DFT results

At the DFT-r2SCAN level, GeOSi₆SnY [R3̄m] shows a formation enthalpy of -0.65 eV atom⁻¹.